{"formula": "tetragonal LaScPt2Zn", "sg": "I-4m2", "case": "-3% biaxial strain in the (001) plane", "xc": "PBEsol", "min. optical phonon freq. at Γ (imag. as negative) [cm-1]": 74.14}
{"formula": "rhombohedral Bi2O3", "sg": "R-3c", "xc": "r2SCAN", "remark": "without LO-TO splitting", "highest-frequency Γ mode without LO–TO splitting [cm-1]": 534}
{"formula": "trigonal Nb2W3Mo4", "sg": "P-3m1", "case": "-1% biaxial strain in the (0001) plane", "xc": "PET-MAD-S 1.6 (machine-learned potential)", "cell volume per atom [Å³/atom]": 16}
{"formula": "TaPdCu4", "sg": "F-43m", "xc": "PET-OMat-S (machine-learned potential)", "Hill-averaged shear modulus GH [GPa]": 77.88, "modulus of elasticity (Hill average) [GPa]": 202.9, "elastic tensor component C11 [GPa]": 272.8, "elastic tensor component C12 [GPa]": 120.2, "elastic tensor component C44 [GPa]": 78.98, "νH": 0.302}
{"formula": "monoclinic Pt2Si2S5O", "sg": "Cm", "xc": "PBEsol", "direction-averaged hole mass mh (harmonic mean) [m0]": 1.109}
{"formula": "Sr2CaInO", "sg": "P4/mmm", "xc": "HSE06", "elastic tensor component C44 [GPa]": 45.37, "νH": 0.200, "longitudinal sound speed in the polycrystalline material [km/s]": 4.481, "speed of sound (shear waves, polycrystal) [km/s]": 2.746, "Debye characteristic temperature from elastic data [K]": 301.8}
{"formula": "monoclinic TiPt2Ge3", "sg": "Pm", "xc": "PET-OMat-S (machine-learned potential)", "remark": "without LO-TO splitting", "highest-frequency Γ mode without LO–TO splitting [cm-1]": 299}
{"formula": "monoclinic V2WO8", "sg": "Cm", "xc": "HSE06", "computed E_gap [eV]": 2.7}
{"formula": "KH2N", "sg": "P21/m", "xc": "AM05", "static dielectric constant ε0": 15}
{"formula": "LaBiAl2O6", "sg": "Imm2", "case": "-1.5% uniaxial strain along [100]", "xc": "LDA", "remark": "doubtful: this method may have relaxed the cell to another structure than the given one", "computed minimum vertical band gap [eV]": 2.838}
{"formula": "Ga3PO7", "sg": "R3m", "xc": "r2SCAN+rVV10", "ΔEf [eV per atom]": -2.3}
{"formula": "cubic Ca3InN", "sg": "Pm-3m", "xc": "HSE06", "cell volume per atom [Å³/atom]": 24}